crystal  symmetry  theory  ε_elec from r2SCAN
NaScTi2N4  R-3m  r2SCAN  9.32
SeSBr2  Cc  r2SCAN  5.07
NaBF4  I41/a  r2SCAN  1.82
AgWO3(OH)·H2O  P21  r2SCAN  4.38